Calculated properties

With ωB97M-V/SMD//B3LYP-D4, we obtain for the second intermediate in the aqueous cleavage of the Hf-O bond of Hf(OH)3-OZr(OH)3 (a cluster model of doped or mixed HfO2) by H3PO4 (3 further explicit waters, etchant at 1 mol/L, a path on which the metal first binds the new group; at this point: with the bond whole and a new group other than water on the metal) a bond order (Wiberg) of the Hf–O linkage to the departing fragment of 0.43, an IAO charge on the central Hf atom of 1.73 e and a net atomic charge of the leaving O from IAO population analysis of -0.80 e.

With DFT (r2SCAN), we obtain for the Σ7 (321)[-111] symmetric tilt grain boundary in diamond-cubic C a maximum interstitial hole radius (hole center to nearest nucleus) of 1.83 Å.